DFT results

Compound; Symmetry; Case; Theory; Remark; Result
(11-20) Ti4CP2N surface; P-3m1; t_film = 4.7 Å; LDA; -; density of electronic states g(E) within roughly 0.2 eV on either side of the Fermi level 0.532 states/eV per atom
NiTe; R3m; sheet, 1 layer; r²SCAN+rVV10+SOC; -; density of electronic states g(E) within roughly 0.2 eV on either side of the Fermi level 0.817 states/eV per atom
(010) CuHgO2 surface; C2/m; t_film = 4.5 Å; HSE06; -; maximum atom-resolved spin moment 0.304 μB
(010) Y3Sc2AlN6 surface; C2/m; t_film = 9.8 Å; HSE06; -; calculated direct band gap 1.879 eV
Mg10NiRh11P2; Cm; -; PBEsol+DMFT; -; "largest lasting magnetic moment of any d shell in the paramagnetic regime 0.108 μB; largest instantaneous d-shell magnetic moment 1.075 μB"
BaPd6Sb4; P-6m2; Sn on the Sb site (SnSb) (9-fold site), substitution level 1/12; OFR2; doubtful: it includes the strain energy of another functional's geometry; substitution energy -0.2 eV
ordered Ba0.75Ca0.25O; Pm-3m; -; HSE06; -; "mass per unit volume 5.455 g/cm³; mean distance to the closest neighbouring atom 2.698 Å; length of lattice vector a 5.396 Å; average distance from Ba to its 6 nearest neighbors 2.698 Å; average distance from Ca to its 6 nearest neighbors 2.698 Å"
Ca2AlO4; I4/mmm; neutral Al monovacancy (VAl), 35-atom supercell, referenced to the pure elements; LDA; doubtful: it includes the strain energy of another functional's geometry; energy of formation 13.1 eV